First-principles data

Compound; Space group; System; Method; Remark; WF [eV]
Ti6CoCu5; C2/m; (0 0 1) face, 6.3 Å thick; DFT-LDA; doubtful; 3.8
Ir2MnTe6; -; slab model of the (010) surface, around 8 Å in thickness, indices relative to the ordered structure's axes, outermost Ir exchanged for Nb; r2SCAN meta-GGA; -; 4.8
Ti2ZnAl3; -; slab model of the (100) surface, around 8 Å in thickness, indices relative to the ordered structure's axes, outermost Al exchanged for In; HSE06 hybrid DFT; -; 4.3
Sc6O5; C2/m; (0 1 0) face, 14.1 Å thick; mTASK; -; 2.2
ScCo4Sb2; P42/mnm; (100) surface, 10.9 Å film; r2SCAN meta-GGA; -; 4.5
Sc2Pd2Sn; P4/mbm; (1 0 0) face, 7.5 Å thick; HSE06 hybrid DFT; doubtful; 3.5
AgZn4; I4/m; (1 1 0) face, 13.0 Å thick; DFT-LDA; -; 4.4
TaSnSSe3; -; 2D slab; HISS; doubtful; 5.3